We ran HSE06-D3(BJ)//r2SCAN+rVV10 on the reaction N-H* + N-Sn(NMe2)3* → (N)2Sn(NMe2)2* + HNMe2 (later ligand exchange; following N-H* + Sn(NMe2)4 → N-Sn(NMe2)3* + HNMe2; the grafted Sn is bonded to one NH of the surface) on β-Si3N4(0001) (NH2: 6.0/nm², NH: 6.0/nm²) (1.50 nm² cell) (remark: r2SCAN+rVV10 missed its lab check on barriers; may be largely strain) and found that its reaction barrier is 1.29 eV and its back-reaction barrier from the surface-bound products is 1.04 eV. When a Zn atom (bonded to 4 O; 3.62 Å from the defect) at an O vacancy holding one H (charge -1; as H on metal; the missing O was bonded to 2 In and 1 Ga; nearest metals In at 1.8 Å, In at 1.8 Å, Ga at 2.1 Å, In at 3.1 Å and Ga at 3.2 Å) in amorphous In-Ga-Zn oxide (In:Ga:Zn = 4:2:3) is calculated with LAK on r2SCAN geometries (remark: such values missed their lab check; a learned potential made the glass; it may ionize in a larger cell; metals trap two of the electrons, and in HSE06 such forms are almost never as stable as charge +1), the ⁶⁷Zn quadrupole coupling C_Q (eQV_zz/h) is -18.2 MHz. We ran r2SCAN+rVV10 on the band of the antisymmetric Si-C stretch of CH3 bonded to Si (mixed with the rock of CH3 bonded to Si; 3 modes per cell) on α-cristobalite SiO2(101) with OSi(CH3)3 and OH surface densities of 2.4 and 2.4 nm⁻², respectively (1.6 nm² cell) (remark: not checked against measurements; one of several forms of this termination; less sure, as it couples to atoms that were held) and found that its out-of-plane IR intensity per cell is 1.5 km/mol. We ran DD-PBE0 on HSE06 geometries on the O-Sn pair (O_i–Sn_In) in bixbyite In2O3 (charge 0, spin 1/2, on the In site with 6 O at a mean 2.19 Å, about C1 symmetry) (remark: this charge is never the stable one) and found that its total net spin on indium atoms is -0.01 electrons, its total net spin on oxygen atoms is 1.01 electrons and its total net spin on tin atoms is -0.01 electrons. We ran DFT-r2SCAN on the titanium silicide TiSi2 (P6222) (C40 structure, in tension along [2-1-10], other stresses relaxed) and found that its deformation energy ΔE at 1% strain in tension is 1.4 meV atom⁻¹, its deformation energy ΔE at 2.5% strain in tension is 8.4 meV atom⁻¹, its deformation energy ΔE at 5% strain in tension is 31.6 meV atom⁻¹, its deformation energy ΔE at 7.5% strain in tension is 66.6 meV atom⁻¹, its deformation energy ΔE at 10% strain in tension is 110.5 meV atom⁻¹ and its deformation energy ΔE at 12.5% strain in tension is 160.4 meV atom⁻¹. When the post-reaction adduct of the gas-phase exchange reaction InF3 + Al(N(CH3)2)3 → In(N(CH3)2)F2 + Al(N(CH3)2)2F (singlet) is calculated with ωB97X-D3(BJ), the d(In–F) for the bond broken by the reaction is 4.17 Å, the MBO of the In–F bond that breaks in the reaction is 0.00, the d(Al–N) for the bond broken by the reaction is 1.95 Å, the MBO of the Al–N bond that breaks in the reaction is 0.68, the d(In–N) for the bond formed by the reaction is 2.16 Å and the In-N MBO (bond formed on reaction) is 0.54. We ran PBEsol on r2SCAN geometries on an interstitial Sn atom in organosilicate glass (SiCOH) with CH3:Si = 1:1 (mean over cells' lowest sites) (remark: not checked against measurements; the glass is a bond-switching model) and found that its (+1/+2) thermodynamic transition level above the valence band edge is 1.62 eV and its (0/+1) thermodynamic transition level above the valence band edge is 2.13 eV. We ran PBE0-D3(BJ)/SMD//B3LYP-D4 with 12 explicit outer waters on H⁺ release from aqueous [Fe(C2H7O7P2)(H2O)5]⁺ with elimination of H2O to form dissolved [Fe(C2H6O7P2)(H2O)4] (ligand, in any protonation state: 1-hydroxyethane-1,1-diphosphonate) (remark: the same calculation in ωB97M-V/SMD missed its lab check; the method's mean absolute error on like measurements is 2.2 log units) and found that its pK_a at 25 °C is 0.3. When the reaction CH3CH2I* → CH2CH2I* + H* on Mo(110) with 1.1 toluene per nm² preadsorbed (1.75 nm² cell) is calculated with harmonic transition-state theory on rev-vdW-DF2 (remark: this method missed its lab check on clean surfaces' barriers; the path may rise further; only an estimate, as no saddle converged; further bonds break past the saddle), the log10 of the forward rate constant in s⁻¹ at 200 °C is 11.1, the log10 of the forward rate constant in s⁻¹ at 300 °C is 11.3 and the log10 of the forward rate constant in s⁻¹ at 400 °C is 11.4. When the perovskite phase of LaLuO3 ((111) film at 0% biaxial strain, space group Pnma, pseudocubic axes a ≤ b ≤ c, single domain at 0 K and fixed strain) is calculated with r2SCAN+rVV10 with its own Born charges and ε∞ (remark: not checked against measurements), the εs along a is 26.8, the εb(0) is 26.8 and the static permittivity parallel to the c axis is 34.1. We ran r2SCAN+rVV10//rev-vdW-DF2 on Si3H8* → SiH3SiHSiH3* + H* on Si-terminated HfSi(210) (b < c < a) (remark: the same calculation in rev-vdW-DF2 missed its lab check; the barrier may be too low, as DFT didn't follow the whole path) and found that its energy of the activated complex relative to the reactant in the gas phase is -1.86 eV. When an O atom (bonded to 2 Ga and 1 Zn; 3.22 Å from the defect) at an O vacancy (charge 0; the missing O was bonded to 1 Ga and 2 Zn; nearest metals Zn at 1.3 Å, Ga at 1.6 Å, Zn at 2.2 Å, Zn at 3.4 Å and Ga at 3.4 Å) in amorphous gallium zinc oxide with an atomic Ga:Zn ratio of 1:2 is calculated with DFT-r2SCAN (remark: not checked against measurements; a learned potential made the glass; with the core hole its sign may differ), the O 1s BE shift (initial state only) vs. mean O BE of the defect-free film is -0.01 eV and the initial-state O 1s core-level binding energy shift relative to the same atom in the defect-free structure is -0.08 eV. We ran DD-PBE0 on HSE06 geometries on a substitutional In impurity at the Zr site (InZr) in monoclinic ZrO2 (P21/c) (charge 0, spin 1/2, about C1 symmetry, nucleus: Zr with 7 O at 2.06 to 2.28 Å, 2.13 Å from the atom with the most spin) (remark: a lower, rearranged state exists) and found that its ⁹¹Zr nuclear quadrupole coupling constant (NQCC) is -20.5 MHz and its N↑ − N↓ in the atom's Voronoi cell is -0.008 electrons. When an O atom (bonded to 1 In and 2 Ga; 3.28 Å from the defect) at an O vacancy with two H 4.2 and 7.2 Å away (charge +2; as one H on metal and a hydroxyl; the missing O was bonded to 3 Ga; the metals nearest to the vacant site are Ga at 1.9 Å, Ga at 2.2 Å, Ga at 2.3 Å, Ga at 3.0 Å and Ga at 3.0 Å) in amorphous indium gallium oxide with an atomic In:Ga ratio of 1:5 is calculated with DFT-r2SCAN (remark: not checked against measurements; a learned potential made the glass; without the cell's charged background, about 0.2 eV higher per unit of positive charge; with the core hole its sign may differ), the O 1s BE shift (initial state only) vs. mean O BE of the defect-free film is -0.56 eV and the initial-state O 1s core-level binding energy shift relative to the same atom in the defect-free structure is -0.09 eV. We ran DD-RSH-CAM on a substitutional Pd impurity at the Ca site (PdCa) in cubic CaF2 (remark: this charge state isn't settled) and found that its d_min(Pd–F), q = 0 is 1.94 Å, its displacement of Pd from the lattice site in charge state 0 is 1.15 Å, its d_min(Pd–F), q = -1 is 2.33 Å, its displacement of Pd from the lattice site in charge state -1 is 0.00 Å, its d_min(Pd–F), q = -2 is 2.65 Å and its displacement of Pd from the lattice site in charge state -2 is 0.13 Å. When I atom transfer from adsorbed SiIOH to the Si-terminated Mo5Si3(110) surface, leaving SiOH* is calculated with rev-vdW-DF2, the breaking Si-I bond distance at the TS is 2.82 Å, the ν‡ (magnitude of the imaginary frequency, fixed slab) is 64 cm-1, the net charge on the adsorbate at the saddle point (Bader partitioning) is -0.25 e and the ΔE_ZPE‡ for the forward reaction is -0.02 eV. We ran TASK on V_O with added H near the a-Al2O3/a-SiO2 interface (1.7 Å into the amorphous SiO2 from interface 1) (remark: one site in one model; the passivant doesn't stay bonded at the defect; the same calculation in HSE06 missed its lab check) and found that its Et − Ev (+3/+1), a-Al2O3 is 1.04 eV. When a substitutional Ni impurity at the Zn site (NiZn) in wurtzite ZnO (P63mc) (charge 0, spin 1, about Cs symmetry, nucleus: O with 1 Ni at 1.97 Å and 3 Zn at 1.97 to 1.98 Å, 1.97 Å from the atom with the most spin, mean of 2 alike) is calculated with r2SCAN on HSE06 geometries (remark: in a test radical the isotropic part was over 25% off the all-electron value), the ¹⁷O hyperfine coupling (Axx + Ayy + Azz)/3 is -17.9 MHz and the axial component of the ¹⁷O hyperfine tensor, (A∥ − A_iso)/2 is -5.49 MHz. We ran DFT-HSE06 on a substitutional W impurity at the Ga site (WGa) in zinc blende GaAs (F-43m) (charge 0, spin 1/2, about D2d symmetry, nucleus: As with 4 Ga at 2.45 to 2.46 Å, 4.7 Å from the atom with the most spin, mean of 4 alike) (remark: the ground state is unsure; the isotropic part lacks core polarization; in a test radical the isotropic part was over 25% off the all-electron value) and found that its ⁷⁵As hyperfine principal component A1 (ordered by increasing magnitude) is 3.83 MHz, its ⁷⁵As principal hyperfine coupling constant of intermediate magnitude is 4.66 MHz and its ⁷⁵As principal hyperfine coupling constant of largest magnitude is 5.75 MHz. When Al(C2H5)2Br adsorbed on Al-terminated D023-ZrAl3(110) is calculated with optB88-vdW//rev-vdW-DF2 (remark: the same calculation in rev-vdW-DF2 missed its lab check on binding energies; some starts fell apart, so it may be short-lived), the Gibbs free energy change on adsorption (harmonic) at 200 °C and 10 Pa is -0.31 eV, the Gibbs free energy change on adsorption (harmonic) at 300 °C and 10 Pa is -0.03 eV and the Gibbs free energy change on adsorption (harmonic) at 400 °C and 10 Pa is 0.24 eV. When the reaction HfCp2(NH)Cl2* → HfCp2Cl2* + NH* on Hf/N-terminated HfN(100) is calculated with harmonic transition-state theory on RPBE//rev-vdW-DF2 (remark: only an estimate, as no saddle converged), the log10 of the forward rate constant in s⁻¹ at 200 °C is -12.4, the log10 of the forward rate constant in s⁻¹ at 300 °C is -7.8, the log10 of the forward rate constant in s⁻¹ at 400 °C is -4.6 and the log10 kb (s⁻¹ per site, unit coverages) at 300 °C is -3.0. When HF-induced splitting of Ge(OH)-OGeOH (GeO model cluster) at its Ge–O bond with H3O⁺ as co-reactant under aqueous conditions (3 further explicit waters, etchant at 1 mol/L, its parts already together, associative path) is calculated with PBE0-D3(BJ)/SMD//B3LYP-D4 (remark: this method missed its lab check; the change with temperature is unreliable), the per-bond log10 TST rate (rate in s⁻¹) for 1 M preassociated etchant at T = 80 °C is 8.4. We ran DFT-r2SCAN on a Zn atom (with a share of the trapped electrons; neighbours O at 1.99, 2.05 and 2.10 Å; nearest metal Zn at 2.61 Å; 1.9 Å from the defect) at an O vacancy holding one H (charge -1; as H on metal; the missing O was bonded to 4 Zn; nearest metals Zn at 1.9 Å, Zn at 2.0 Å, Zn at 2.1 Å, Zn at 2.2 Å and Zn at 3.4 Å) in amorphous Ga-Zn oxide (Ga:Zn = 1:5) (remark: a learned potential made the glass; it may ionize in a larger cell; metals trap two of the electrons, and in HSE06 such forms are almost never as stable as charge +1) and found that its additional s electron count in the atom's sphere compared with its defect-free value is 0.05. We ran DFT-r2SCAN on a free-standing 0.87 nm diameter [2-1-10] nanowire of Ti (P63/mmc) (10 atoms per repeat) (remark: magnetic here, unlike the bulk, perhaps spuriously) and found that its mean change in bond length after relaxation, relative to the as-cut structure is -2.6 % and its max. NW cross-sectional width (nucleus to nucleus) is 7.8 Å. We ran RPBE on r2SCAN geometries on dissolved Y in Ru (P63/mmc) (remark: the same calculation in r2SCAN missed its lab check on differences between solutes) and found that its equilibrium Ea for diffusion via vacancies, from the ground-state site is 3.93 eV. When a Zn atom (bonded to 5 O; to 4 O without the defect; 2.14 Å from the defect) at an O vacancy (charge +2; the missing O was bonded to 2 In and 2 Zn; nearest metals Zn at 2.1 Å, Zn at 2.3 Å, In at 2.4 Å, In at 2.4 Å and Zn at 2.8 Å) in amorphous indium zinc oxide with an atomic In:Zn ratio of 1:2 is calculated with LAK on r2SCAN geometries (remark: such values missed their lab check; a learned potential made the glass; includes a lasting rearrangement of the glass), the ⁶⁷Zn quadrupole coupling C_Q (eQV_zz/h) is 21.2 MHz. We ran r2SCAN+rVV10 on the etch step *Ga + *NH + HF(g) + HF(g) → *Ga-F + *NH-H + HF(g) (HF splitting its H-F bond over Ga and NH, with a second HF as the proton's relay) on GaN(10-10), with one NH2 on each top Ga and one H on each top N (0.99 nm² cell) (remark: other bonds change too) and found that its ZPE correction to the reaction energy (separated reactants → separated products) is 0.13 eV. When the O atom (of those within 4 Å) whose 1s level changes most at an O vacancy holding one H (charge -1; with two electrons trapped on metals) in amorphous InGaZnO_x (In/Ga/Zn molar ratio 2/1/3) is calculated with LAK on r2SCAN geometries (remark: such values missed their lab check; a learned potential made the glass; most sites may ionize in a larger cell; some sites aren't minima in HSE06; some sites include a lasting rearrangement of the glass; most sites are probably less stable than at charge +1), the site-averaged magnitude of C_Q for ¹⁷O (25 sites) is 3.17 MHz, the smallest absolute ¹⁷O quadrupole coupling constant C_Q among 25 sites is 1.33 MHz, the maximum magnitude of the ¹⁷O quadrupolar coupling constant C_Q over 25 sites is 5.48 MHz, the spread (1 s.d.) in the absolute value of the nuclear quadrupole coupling constant C_Q of ¹⁷O among 25 sites is 1.16 MHz, the average of abs(C_Q) for oxygen-17 over the 3 sites where it is bound to 1 In, 1 Ga and 2 Zn is 2.36 MHz and the ¹⁷O C_Q magnitude (mean of the 5 sites with 1 In and 2 Zn neighbors) is 4.05 MHz. We ran PBEsol ΔSCF on r2SCAN+rVV10 geometries on a Si atom (bonded to 3 H and N) of intact adsorbed SiH3(NiPr2) on clean AlN(10-10) (coverage 1.08 per nm²) (remark: its lab check passed, but had no case like this; at best metastable, as a reacted form is lower) and found that its Si 2p3/2 BE (vs. E_vac of the adsorbate-free surface, one-point calibration to experiment) is 106.76 eV. We ran harmonic transition-state theory on optB88-vdW//rev-vdW-DF2 on the reaction OH* → H* + O* on Ru/Si-terminated CsCl-type RuSi(110) precovered with 12.3 Si per nm² (0.97 nm² cell) (remark: the same calculation in rev-vdW-DF2 missed its lab check on clean surfaces' barriers) and found that its log10 of the forward rate constant in s⁻¹ at 200 °C is 6.9, its log10 of the forward rate constant in s⁻¹ at 300 °C is 7.9, its log10 of the forward rate constant in s⁻¹ at 400 °C is 8.6 and its log10 kb (s⁻¹ per site, unit coverages) at 300 °C is -3.8. When the reaction Si2H6* + Cl* → SiH3SiH2* + HCl* on Si-terminated IrSi(011) (axes b < a < c) precovered with 8.9 Cl per nm² (1.57 nm² cell) is calculated with rev-vdW-DF2 (remark: this method missed its lab check on clean surfaces' barriers), the activation energy relative to the separately adsorbed reactants is 1.38 eV and the reverse Ea relative to isolated adsorbed products is 2.21 eV. When an N atom (bonded to 3 Si at 1.73 to 1.77 Å; 2.8 Å from the defect's centre; 0.3 Å into the amorphous SiO2 from the interface) at a regular Si-Si bond with added S (charge 0; 0.9 Å into the Si from the interface) in a stack of nitrided SiO2 film on the Si(001) substrate is calculated with PBEsol ΔSCF on HSE06 geometries (remark: atoms' shifts narrowly missed their lab check; one small model of the interface), the Si-VBM-referenced N 1s binding energy Eb with single-line calibration to experiment is 397.53 eV.